First-principles data

- molybdenum (Mo) in #229, substitutional W on the Mo site at the 1/2⟨111⟩ 71° mixed dislocation, Burgers vector 1/2⟨111⟩, line along ⟨111⟩, glide plane (110), one defect per 8.1 Å of line: PBEsol nearest-neighbor distance of W at the dislocation core 2.66 Å, net charge of W at the dislocation core from Löwdin population analysis 0.14 e, distance from the dislocation core center to the most stable site 5.0 Å, excess Voronoi volume of its most stable site in the clean dislocation core 3.9 %